{"compound": "Ba2Br6Sr", "space_group": "P-62m", "method": "vdW-DF3-opt2", "m_h* (harmonic average over directions) [m₀]": 0.962, "Hill-averaged shear modulus G_H [GPa]": 15.64, "modulus of elasticity (Hill average) [GPa]": 40.69, "stiffness matrix element C11 [GPa]": 55.32, "stiffness matrix element C12 [GPa]": 27.65}
{"compound": "Au3AsS4", "space_group": "Pmn21", "method": "DFT-r2SCAN", "remark": "doubtful: the gap is so narrow that the bands may be inverted", "m_h* (harmonic average over directions) [m₀]": 0.455}